compound; case; functional; remark; result
α-cristobalite SiO2(101) with 2.4 OSiMe3 and 2.4 OH per nm²; "C atom (in a molecule with no bond to the surface; bonded to 2 N) of intact adsorbed 1,3-dimethylimidazol-2-ylidene, coverage 0.61 per nm²"; HSE06 ΔSCF on r2SCAN+rVV10 geometries; "not checked against measurements; one of several forms of this termination"; C 1s core-level shift vs. C bonded to 2 N in gas-phase 1,3-dimethylimidazol-2-ylidene 0.19 eV
clean (-111)-oriented monoclinic HfO2 surface; "C atom (in C9H17N2Zr; bonded to 3 H and N; 1.6 Å above the adsorbate-free surface's top heavy atom) of the adsorbed product of the step ZrCp(NMe2)3 → Zr(C5H5)(NMe2)2* + NMe2*, coverage 0.76 per nm²"; HSE06 ΔSCF on r2SCAN+rVV10 geometries; "not checked against measurements; the product may have lower forms"; C 1s core-level shift relative to C bonded to 3 H and N in gas-phase ZrCp(NMe2)3 0.32 eV